SCAN predicts that TiClF in #194 has a calculated band gap of 0.00 eV.
HSE06@PBE gives wurtzite GaN in #186 a calculated band gap of 2.92 eV. In experiments on GaN (P63mc), the band gap is 3.36 eV (300 K, direct).